Simulation summary

formula & system & functional & remark & result \\
\hline
decomposition of the BH adsorbate to B and H adatoms on ruthenium (0001) & - & optB88-vdW//rev-vdW-DF2 & not checked against measurements & reaction energy (each species adsorbed separately) 0.00 eV \\
uncovered TiN(100) surface & reaction Hf(NMe2)3* → Hf(NMe2)2* + NMe2* (further dissociation; following Hf(NMe2)4 → Hf(NMe2)3* + NMe2*; the grafted Hf is bonded to one N of the surface), surface supercell of 1.16 nm² & rev-vdW-DF2//r2SCAN+rVV10 & not checked against measurements; its electronic state is in doubt & reaction energy (to the product, at the best site found) 1.85 eV \\
amorphous SiO2 with a surface F coverage of 4.1 nm⁻² & etch step (*O)2SiF2 + HF(g) + NH3(g) → (*O)SiF3 + *OH + NH3(g) (HF breaking the Si-O back bond, with NH3 as the proton's relay), at the silicon atom that originally has 1.56 and 1.58 Å Si-F bonds and 1.60 and 1.61 Å Si-O bonds, losing the 1.61 Å bond, 1.45 nm² per cell & HSE06-D3(BJ)//r2SCAN+rVV10 with a ωB97M-V cluster correction & not checked against measurements; one patch of a glass that a learned potential made; one site of one small amorphous model; the surface is metastable, as it has a lower form & reaction energy (from the separated reactants to the separated products) -0.34 eV; reaction energy (from the separated reactants to the adsorbed products, before desorption) -1.03 eV; desorption energy of the gaseous product 0.70 eV \\
N-N bond scission in adsorbed N2 to give 2 N* on Mo(321) & - & rev-vdW-DF2 & not checked against measurements & reaction energy (each species adsorbed separately) -1.49 eV \\
the reaction SiCl* → Cl* + Si* on Ni-terminated δ-Ni2Si(100) (axes b < a < c) & - & r2SCAN+rVV10//rev-vdW-DF2 & not checked against measurements; the surface itself rearranges & reaction energy (each species adsorbed separately) -0.26 eV \\
the reaction Al(N(CH3)2)Br* → Al(N(CH3)2)* + Br* on Al/Sc-terminated Al3Sc(111) & - & rev-vdW-DF2 & this method puts whole depositions too far uphill & reaction energy (each species adsorbed separately) 0.20 eV \\
hydrogen loss from adsorbed SiH2Cl2 (SiH2Cl2* → SiHCl2* + H*) on the Si/Ti-terminated C54-TiSi2(131) slab with bulk axes a < b < c & - & r2SCAN+rVV10//rev-vdW-DF2 & not checked against measurements & reaction energy (each species adsorbed separately) -0.48 eV \\
the reaction CH3C(CH)NC(CH3)(O)NC(CH2)CH2* → CH3C(CH)NC(CH3)NC(CH2)CH2* + O* on Cu(111) & - & optB88-vdW//rev-vdW-DF2 & not checked against measurements & reaction energy (each species adsorbed separately) -0.70 eV \\
step TiBr2* + H* → TiBr* + HBr* on the Al-terminated γ-TiAl(110) surface & - & RPBE//rev-vdW-DF2 & this method puts whole depositions too far uphill; may include the slab's own magnetism & reaction energy (each species adsorbed separately) 2.21 eV \\
amorphous TiO2 with 4.1 OH per nm² & reaction O-H* + Ru(tmm)(CO)3 → O-Ru(CO)3(tmm·H)* (Ru(tmm)(CO)3 = tricarbonyl(trimethylenemethane)ruthenium) at a full inhibitor layer of 3-hexyne (bound by hexyne + H* → C6H11*; 2.7 per nm²), less one molecule per cell,, 1.46 nm² cell & ωB97M-V//r2SCAN+rVV10 & not checked against measurements; one patch of a glass that a learned potential made & reaction energy (from the separated reactants to the adsorbed products) -0.84 eV \\
bare Si(100), with buckled dimers (p(2×2)) & etch step (*Si)2(*SiF)SiF → the surface without it + SiF2(g) (SiF2 leaving, with its neighbour's F; once the site has reacted with 1 F2), 1.18 nm² cell & RPBE//r2SCAN+rVV10 & r2SCAN+rVV10 missed its lab check on desorption; for the first to leave a perfect terrace; other bonds change too & reaction energy (to the separated products) 3.79 eV \\
elementary step IrCl* → Ir* + Cl* on the Si-terminated (011) facet of IrSi (indexed in the cell with b < a < c) & - & optB88-vdW//rev-vdW-DF2 & this method puts whole depositions too far uphill & reaction energy (each species adsorbed separately) 0.03 eV \\